| Formula | System | Method | Remark | Integrated IR absorption intensity per cell, polarised along the surface normal [km/mol] |
|---|---|---|---|---|
| Q³ α-cristobalite SiO2(101) surface (4.9 SiOH nm⁻²) | band of the antisymmetric Si-C stretch of CH3 bonded to Si (mixed with the rock of CH3 bonded to Si; one mode per cell) at the reacting site before the step O-SiMe3* + GaMe3 → O-GaMe2* + SiMe4 (earlier: SiMe3(NMe2) binds at O-H and loses NMe2 as HNMe2), cell area 1.6 nm² | r2SCAN+rVV10 | not checked against measurements; less sure, as it couples to atoms that were held | 0.1 |